| Formula | Symmetry | Method | Result |
|---|---|---|---|
| monoclinic VLiOF$_4$ | P2$_1$/c | DFT-r2SCAN | mean Bader basin volume (Li) 3.1 Å³; mean Bader basin volume (V) 6.3 Å³; mean Bader basin volume (O) 14.6 Å³; mean Bader basin volume (F) 13.6 Å³ |
| La2Pd3ZnGe4 | P-4m2 | DFT-r2SCAN | nearest neighbours (Pd–Ge) 2.50 Å; nearest neighbours (Zn–Ge) 2.58 Å; nearest neighbours (La–Ge) 3.30 Å |
| orthorhombic NiLaGe$_3$ | Cmmm | DFT-r2SCAN | resistivity times mean free path along worst axis 57.6 ×10⁻¹⁶ Ω m² |
| Sc5P4S | I4/m | DFT-r2SCAN | elastic constant (C11) 220 GPa; elastic constant (C12) 51.1 GPa; elastic constant (C13) 38.6 GPa; elastic constant (C33) 238 GPa; elastic constant (C44) 61.2 GPa; elastic constant (C66) 74.0 GPa |
| monoclinic PtCoTi$_2$ | P2/m | DFT-r2SCAN | electrons per atom (filled shells, Ti 3d) 2.9; band centre from the Fermi level (filled shells, Ti 3d) -2.31 eV; electrons per atom (filled shells, Co 3d) 7.8; band centre from the Fermi level (filled shells, Co 3d) -2.57 eV; electrons per atom (filled shells, Pt 5d) 8.9; band centre from the Fermi level (filled shells, Pt 5d) -4.35 eV |
| Sc2Au2Ga | P4/mbm | DFT-r2SCAN | states at the Fermi level per eV per atom of its element (Sc 3d) 0.82; states at the Fermi level per eV per atom of its element (Au 5d) 0.069; states at the Fermi level per eV per atom of its element (Ga 4s) 0.034; states at the Fermi level per eV per atom of its element (Ga 4p) 0.40 |
| tetragonal AuFe$_2$MnN | P4/mmm | DFT-r2SCAN | mean Bader basin volume (Mn) 9.8 Å³; mean Bader basin volume (Fe) 10.2 Å³; mean Bader basin volume (Au) 21.1 Å³; mean Bader basin volume (N) 9.2 Å³ |
| tetragonal Ag$_5$NaCl$_8$ | I$\bar{4}$ | r2SCAN+rVV10 | permittivity at 633 nm (ε1) 1.5; permittivity at 633 nm (ε2) 0.92 |